First-principles data

| crystal | space group | method | result |
|---|---|---|---|
| orthorhombic Bi$_2$Ge$_2$Zr$_5$ | Cmce | r2SCAN | partial DOS of Zr 4d states at E$_F$ per eV and Zr atom 0.92; partial DOS of Ge 4s states at E$_F$ per eV and Ge atom 0.014; partial DOS of Ge 4p states at E$_F$ per eV and Ge atom 0.13; partial DOS of Bi 6s states at E$_F$ per eV and Bi atom 0.013; partial DOS of Bi 6p states at E$_F$ per eV and Bi atom 0.15 |
| Sc4TaIr5 | P4/mmm | r2SCAN | magnetization M 0.02 μ_B/atom |